DFT results

DFT (PBEsol) predicts that Na8SnGeO6 [No. 1] has an average nearest-neighbor distance around Ge (CN = 3) of 1.850 Å.

rev-vdW-DF2 gives Sn4Ge4SSe5Te2 [No. 6] an average nearest-neighbor distance around Ge (CN = 3) of 2.636 Å and an average nearest-neighbor distance around Sn (CN = 3) of 2.848 Å.